{"formula": "α-cristobalite SiO₂(101) with a single-silanol density of 4.9 nm⁻²", "case": "gain peak (mostly the O-H stretch of hydrogen-bonded OH bonded to Si) in the infrared difference spectrum (after less before, reacting groups only, field normal to the surface, 20 cm-1 line width) of the step O-HfBr3* + NH3 → O-HfBr2(NH2)* + HBr (earlier: HfBr4 binds at O-H and loses Br as HBr), 1.6 nm² supercell", "xc": "r²SCAN+rVV10", "remark": "not checked against measurements; the product may have lower forms", "infrared intensity gained (per cell, as that of one line of the same height) [km/mol]": 310}